Computed values

We ran PBEsol on HSE06 geometries on the H–C complex (H$_\text{i}$–C$_\text{i}$) in diamond cubic Si (charge 0, spin 1/2, about C1 symmetry, nucleus: Si with 4 Si at 2.37 to 2.44 Å, 3.34 Å from the atom with the most spin) (remark: the isotropic part lacks core polarization) and found that its ²⁹Si isotropic hyperfine coupling constant is -52.2 MHz and its axial spin-dipolar term b of the ²⁹Si A-tensor (A∥ = a$_{iso}$ + 2b) is 1.17 MHz.